DFT results

With HSE06, we obtain for V4AlSe8 (space group F-43m) a net magnetization of 0.38 μB per atom. Calculations on a (001)-oriented HfNb2Ge surface (space group Cmcm) (8.1 Å film) with HSE06 yield a work function of 4.18 eV. When Y2O3 (Ia-3) is measured, the formation enthalpy is -440 kcal/mol (298 K). With HSE06, we obtain for Gd2S3-type Y2O3 (space group Pnma) an enthalpy of formation of -3.68 eV atom⁻¹. With PET-OMat-S (machine-learned potential), we obtain for a Na_{Sr} center in Sr3Al3Ge2SbO14 (space group P321) (1 in 6) an energy of substitution of 4.27 eV. Calculations on a Cu_{Mo} center in hexagonal MoTe2 (1 in 8) with r²SCAN+rVV10 (remark: doubtful) yield a total spin moment m_s of the cell of 1 μB and a largest local magnetic moment (spin contribution) of 0.225 μB. Calculations on In2Al2Ga2Te5Se (space group Cm) with MS-B86bl (remark: doubtful: it includes the strain energy of another functional's geometry) yield a formation energy referenced to the Cm phases of In2Ga4Te5Se and In2Al4Te5Se of 3.343 meV/atom. Calculations on an O_{i} (q = 0) center in KMo6S8 (space group R-3) (30-atom cell) with r2SCAN yield a maximum change in position of a host atom of 0.309 angstrom. Measurements on CuGaSe2 (I-42d) find a band gap of 1.68 eV (bulk). With N12-SX, we obtain for chalcopyrite CuGaSe2 a calculated largest energy gap near the Fermi level of 1.348 eV and a calculated gap between the highest occupied and lowest unoccupied levels of 1.348 eV. With r2SCAN, we obtain for a Va_{V} (q = 0) center in Sc2TiVO6 (space group R3) (40-atom cell, from the pure elements) (remark: not the ground state) a formation enthalpy of 2.35 eV. Calculations on a (100)-oriented LaAuInGa2 surface (space group Imm2) (6.5 Å film) with r2SCAN yield a DOS within ~0.2 eV of E_F of 0.526 states/eV per atom. With r²SCAN+D3(BJ), we obtain for a (001)-oriented VMo11 surface (space group Immm) (19.8 Å film) a DOS within ~0.2 eV of E_F of 0.644 states/eV per atom. Calculations on a Cd_{Zn} (q = 0) center in CdZn2STe2 (space group C222) (24-atom cell) with r2SCAN yield an average outward relaxation of the first-neighbor shell around the defect of 0.143 angstrom and a maximum change in position of a host atom of 0.154 angstrom. Calculations on a (11-20)-oriented LiSnBr3 surface (space group R3c) (14.4 Å film) with r2SCAN yield an ionization potential of 6.54 eV. Calculations on a 2D form of NbCr2Se6 (space group C2/m) (2 layers) with r²SCAN+rVV10 yield a cleaving energy of 0.44 J/m2. With r²SCAN+D3(BJ), we obtain for an As_{Se} center in BaYAgS2Se (space group Cmcm) (1 in 6) an energy of substitution of 2.33 eV. With PBEsol+U, we obtain for BaSrZrTiO6 (space group F-43m) a G_H of 103.3 GPa, a Hill-averaged Young's modulus of 256.8 GPa, a highest zone-center phonon frequency of the computed cell of 807.5 cm^-1, a ν_VRH of 0.243, a polycrystalline longitudinal sound velocity of 7.295 km s⁻¹ and a transverse sound velocity v_t of the polycrystalline aggregate of 4.250 km s⁻¹. Calculations on the (11-20) surface of InAl4As4Sb (space group R3m) (8.3 Å film) with HSE06 yield a surface energy of 0.64 J/m2. Calculations on a (001)-oriented Nb4CrN5 surface (space group I4/m) (4.3 Å film) with r2SCAN yield a net magnetization of 0.33 μB per atom. With HISS, we obtain for the (001) surface of NaVF4 (space group P21/c) (3.7 Å film) (remark: doubtful: it includes the strain energy of another functional's geometry) a surface energy of 0.40 J/m2. Calculations on a thin film exposing the (100) face of SrPd2InSn (about 9 Å thick (on the ordered crystal's own axes)) with PBEsol yield a work function of 3.83 eV. With r2SCAN, we obtain for the (010) surface of AgCuNiSn (space group Ama2) (8.9 Å film) a work function of 4.41 eV. Calculations on a (100)-oriented AuAg4In surface (space group C2/m) (13.0 Å film) with r²SCAN+SOC (remark: doubtful: it includes the strain energy of another functional's geometry) yield a surface energy of 0.94 J/m2. Calculations on a (100)-oriented Ba6Au2Al surface (space group Fmmm) (5.7 Å film) with r²SCAN+SOC yield a DOS within ~0.2 eV of E_F of 1.057 states/eV per atom. Calculations on Cs2TeCl4Br2 (space group I4/mmm) with PET-OMAD-S (machine-learned potential) yield a G_H of 5.79 GPa, a Hill-averaged Young's modulus of 14.56 GPa, a C11 of 18.77 GPa, a C12 of 4.72 GPa, a C13 of 7.09 GPa and a C33 of 15.12 GPa.